Computed values

DFT (r2SCAN) run on ilmenite NaBiO3 finished: ion-clamped dielectric constant (r²SCAN) = 4.20
hybrid DFT (HSE06) run on monoclinic ScV3O9 (C2/c, no. 15) finished: calculated direct band gap = 4.15 eV
r2SCAN+U run on orthorhombic SrV3O7 (Pmmn, no. 59), (001) surface plane finished: E_ad of H2O on a metal(loid) cation = -0.86 eV, E_ad of NH3 on a metal(loid) cation = -0.81 eV, ΔΔE_ads(H2O − NH3) at a metal/metalloid ion site = -0.05 eV
r2SCAN, against HSE06's band edges run on monoclinic Pb3TiO5 (P21, no. 4), Si_i center finished: defect donor level below the conduction band edge = 0.72 eV, deepest defect level measured from the nearest band edge = 1.35 eV
DFT (r2SCAN) run on tetragonal CaO2 (I4/mmm, no. 139) finished: crystallographic density D_x = 3.33 g/cm^3, signed distance to the hull of all other phases (positive above) = 80 meV atom⁻¹, cohesive energy per atom = 4.67 eV per atom; vs measured: density = 3.23 g/cm³
HSE06+D3 run on KTaSBr4 (C2) finished: calculated band gap = 2.8 eV
DFT (r2SCAN) run on breyite (CaSiO3) (P-1) finished: crystallographic density D_x = 3.08 g/cm^3, signed distance to the hull of all other phases (positive above) = 14 meV atom⁻¹, cohesive energy per atom = 6.32 eV per atom; vs measured: density = 2.9 g/cm³ (wollastonite, specific gravity)
the study of a defect in HSE06 (with r2SCAN's lattice and size correction) run on monoclinic Ho3ONSe2 (C2/m, no. 12), P_i center (remark: 4f levels left out) finished: donor ionisation energy E_C − E_D calculated with HSE06 = 1.79 eV, defect acceptor charge transition level (CTL) relative to E_V from the HSE06 hybrid functional = 1.20 eV, deepest defect energy level above the VBM or below the CBM, whichever is closer (DFT-HSE06) = 1.20 eV